Calculated properties

According to DFT (PBEsol), Cs$_{2}$RbCuWSeS$_{4}$ (P2$_{1}$/m, No. 11) has a shear modulus of 5 GPa and an elastic modulus of 13 GPa. At the r2SCAN meta-GGA level, SnAs3 (R-3m) shows a shear modulus of 25 GPa and an elastic modulus of 62 GPa. According to r2SCAN meta-GGA, BaLaPd$_{4}$GeSi$_{3}$ (P4/mmm, No. 123) has a shear modulus of 36 GPa and an elastic modulus of 94 GPa. At the r2SCAN+rVV10 level, wurtzite beryllium selenide shows a shear modulus of 56 GPa and an elastic modulus of 137 GPa. According to r2SCAN+rVV10, Ba2CaH6 (Pnma) has a shear modulus of 20 GPa and an elastic modulus of 50 GPa. According to r2SCAN meta-GGA, YMn2NbO6 (R3) has a shear modulus of 63 GPa and an elastic modulus of 166 GPa. According to r2SCAN meta-GGA, CdAl$_{2}$GeAs$_{4}$ (P-42m, No. 111) has a shear modulus of 36 GPa and an elastic modulus of 92 GPa. According to r2SCAN meta-GGA, YMnGe (Pnma, No. 62) has a shear modulus of 61 GPa and an elastic modulus of 147 GPa.